In experiments on SiC (cubic, F-43m), the smallest direct gap is 6.0 eV (300 K). Within HSE06, 15R-SiC (R3m) is found to have a calculated minimum vertical band gap of 4.315 eV. Within HSE06, PtTl2F6 (P-3m1) (-1.5% uniaxial strain along [1-100]) is found to have a calculated minimum vertical band gap of 3.910 eV and a median optical transition energy E_med of 8.548 eV. Mg2Al2CdS6 (C2/m) was studied in HSE06, where its calculated minimum vertical band gap equals 2.788 eV. Within LDA, C5H4N2O3S2 (P-1) (at 1 GPa) is found to have a calculated minimum vertical band gap of 2.175 eV. Within B3LYP, CsLaCdTe3 (Cmcm) (-0.75% uniaxial strain along [100]) is found to have a calculated minimum vertical band gap of 2.846 eV. Within LC-ωPBE, α-tetrafluoromethane (C2/c) is found to have a calculated minimum vertical band gap of 17.73 eV. AlGaS2 (Cm) was studied in PBEsol0, where its calculated minimum vertical band gap equals 3.551 eV. As measured, unstrained SnO (P4/nmm) has a smallest direct gap of 2.27 eV. SnO (Pmn21) (-0.5% biaxial strain in the (100) plane) was studied in r2SCAN+rVV10, where its calculated minimum vertical band gap equals 2.306 eV. ZnInGaSe2Te2 (C2) was studied in HSE06, where its calculated minimum vertical band gap equals 1.732 eV and its hole effective mass (harmonic mean over directions) equals 0.253 m₀. pyrochlore Lu2Pt2O7 was studied in PBEsol, where its calculated minimum vertical band gap equals 1.995 eV. Within M11, arsenic(II) sulfide (C2/c) (at 3 GPa) (remark: doubtful: differences from other cells or methods may come from unequal k-meshes, smearings or other settings) is found to have a calculated minimum vertical band gap of 6.544 eV. Within TASK, LaHBrI (P3m1) is found to have a calculated minimum vertical band gap of 4.366 eV. Within r²SCAN, YLuN2 (P-3m1) (at 8 GPa) is found to have a calculated minimum vertical band gap of 0.832 eV. Within HSE06, Ga4Al3P6As (R3m) (on the lattice of In4Al3P6As) is found to have a calculated minimum vertical band gap of 1.679 eV. C4H6N4O3S2 (P-1) (at 4 GPa) was studied in DD-r2SCANH, where its calculated minimum vertical band gap equals 5.628 eV. Within MS0, Ag2GeS2Te (Cmc21) is found to have a calculated minimum vertical band gap of 0.732 eV.